Calculated properties

GaPaO₄ (gallium protactinium oxide) in I4₁/a, tetragonal
functional: HSE
magnetic moment: 0.0 μB/atom

NaNb₄In intermetallic in P4/nmm, tetragonal
functional: r2SCAN+rVV10
average surface energy γ_avg of the Wulff particle: 0.71 J/m2
surface area fraction of the dominant form on the equilibrium crystal shape: 71 %
Wulff shape flatness: 4.67
degree of elongation of the equilibrium particle shape: 1
particle sphericity from the Wulff construction: 0.63
formation energy at a particle size of 5 nm: 0.157 eV atom⁻¹

Zn2In2Te5 in C2
functional: r2SCAN+rVV10
B_0: 33 GPa

MgZnAl₂GeTe₃ in Pmm2, orthorhombic
functional: HSE
theoretical minimum direct energy gap: 2.03 eV
theoretical density: 4.29 g/cm³
decomposition energy ΔE_d (compound minus competing phases): 19 meV per atom

ThCr2Si2-type SrCo₂Si₂ (001) surface, spin polarization neglected
functional: r²SCAN
vacuum work function: 1.7 eV

K12PbTi11S30 in P1
functional: r2SCANh
theoretical density: 2.70 g/cm³

MoAlSi (molybdenum aluminum silicide) in Pnma, orthorhombic
functional: r²SCAN
formation enthalpy: -0.3 eV atom⁻¹

Eu₂Pa₂O₇ (europium protactinium oxide) in Fd-3m, cubic, (111) slab
functional: r²SCAN
surface energy σ: 0.9 J/m2